Computed values

Compound	Symmetry	System	Functional	Remark	Result
MgNbZn2	P4/mmm	neutral Zn vacancy, 32-atom cell	PBEsol	-	electronic density of states near the Fermi level (within about 0.4 eV) 0.365 states/eV per atom
YScPt4Al2	#187	-	HSE03	-	electronic density of states near the Fermi level (within about 0.4 eV) 0.439 states/eV per atom
Y2RhPt5	Pbam	neutral Pt-on-Rh antisite, 32-atom cell	r2SCAN	-	electronic density of states near the Fermi level (within about 0.4 eV) 0.721 states/eV per atom
Pt12AuSb3	P4/mmm	Fe substituting for Pt (site 1 of 5), 1 in 24	PBEsol	-	electronic density of states near the Fermi level (within about 0.4 eV) 0.574 states/eV per atom; spin polarisation near the Fermi level -12.13 %; net magnetic moment of the simulation cell (spin only) 3.366 μ_B; max. atomic spin moment ms 3.223 μ_B
TaV2Mn3	#123	neutral tantalum-on-vanadium antisite defect, supercell of 24 atoms	r2SCAN	-	electronic density of states near the Fermi level (within about 0.4 eV) 0.362 states/eV per atom
ZrIn6	#225	-	HSE06	-	electronic density of states near the Fermi level (within about 0.4 eV) 0.477 states/eV per atom
AgCu	R-3m	Ni substituting for Cu (site 2 of 3), 6.67% Ni	r2SCAN	-	electronic density of states near the Fermi level (within about 0.4 eV) 0.306 states/eV per atom
orthorhombic SrCuO2	-	antimony substitutional on copper, on 1 of 8 sublattice sites	BEEF-vdW	-	electronic density of states near the Fermi level (within about 0.4 eV) 0.233 states/eV per atom
Ni2GaS3	#9	-	r2SCAN+rVV10	-	electronic density of states near the Fermi level (within about 0.4 eV) 0.758 states/eV per atom
Hf3Ge2	P4/mbm	-	rMS-RPBEl	-	electronic density of states near the Fermi level (within about 0.4 eV) 0.659 states/eV per atom
Co5NiCu2	#25	neutral nickel vacancy, supercell of 32 atoms	HISS	doubtful: the cells may be in different spin or electronic states, so their differences needn't come from the stated change	electronic density of states near the Fermi level (within about 0.4 eV) 0.267 states/eV per atom; spin polarisation near the Fermi level -19.52 %; net magnetic moment of the simulation cell (spin only) 41.65 μ_B; max. atomic spin moment ms 2.262 μ_B
Hf4AlP	#97	niobium substitutional on hafnium, on 1 of 16 sublattice sites	r2SCAN	-	electronic density of states near the Fermi level (within about 0.4 eV) 0.409 states/eV per atom